Calculated properties

With DFT (r2SCAN), we obtain for rhombohedral Ra2BiNbO6 (R-3, No. 148) an electron density-of-states effective mass of 2.57 m0, a minimum directional electron effective mass of 1.13 m0, a maximum directional electron effective mass of 1.19 m0, an energy separation to the next conduction band at the CBM of 0.16 eV, a density of states effective mass of holes mdh of 0.91 m0 and a smallest principal effective mass of holes of 0.38 m0.